trigonal HgB2Se2 (space group P-3m1) by r²SCANh -> mean atomic volume 19.4 Å^3/atom
monoclinic CsIn3Te4 (space group C2/c) by HSE06 -> calculated direct gap E_g^dir 1.63 eV, calculated E_g^SOC 1.51 eV
rhombohedral ordered AgTa0.5Nb0.5O3 (space group R3) by r2SCAN -> shear modulus μ 44 GPa, Young's modulus 120 GPa
Zn3Si2O7 (space group P21) by r2SCAN -> mean atomic volume 12.6 Å^3/atom
trigonal GdAu3O6 (space group P-3m1) by r2SCAN -> mean atomic volume 14.4 Å^3/atom
trigonal InBi9Sb2 (space group P-3m1) by r²SCAN+rVV10, for the best-conducting or the mean polarisation -> lowest plasmon resonance energy (max-conductivity or avg. polarization) 5.22 eV
orthorhombic ErCoB2 (space group Pnma) by r2SCAN -> B_0 160 GPa
K2SnSi3O9·H2O (space group P21/c), (012) surface by r2SCAN -> γ_surf 1.10 J/m^2
V2CoNi4 (space group C2/m) by r2SCAN -> shear modulus μ 96 GPa, Young's modulus 253 GPa
monoclinic Be5Si2N6 (space group C2/c) by r2SCAN -> mean atomic volume 7.8 Å^3/atom
MgHg2 (space group P4/nmm) by r2SCAN -> total magnetic moment per atom 0.00 μB/atom
stannite-type Ag2ZnSnS4 by r2SCAN -> κ_ph,a (300 K, r2SCAN BTE) 1.58 W/m-K, lattice thermal conductivity along the b axis at 300 K (BTE, r2SCAN) 1.58 W/m-K, κ_ph ∥ c (300 K, BTE, r2SCAN) 0.84 W/m-K, cutoff MFP giving half of the total lattice thermal conductivity at 300 K by the BTE with the r2SCAN meta-GGA 7.4 nm, isotopically pure average lattice thermal conductivity at 300 K (r2SCAN, BTE) 1.34 W/m-K, four-phonon scattering rate of heat-carrying phonons normalized to their total rate at 300 K (Boltzmann equation, r2SCAN functional) 31.8 %